Simulation summary

Task: estimate the r²SCAN result for BaNiZn3 in Pm-3m.
Answer: average Ba Bader charge 1.20 e, average Ni Bader charge -0.68 e and average Zn Bader charge -0.17 e

Q: What does r2SCAN+U give for triclinic Cr₂WF₈ in P-1, no. 2?
A: The largest spin magnetic moment in an atom-centered sphere is 3.13 μ_B.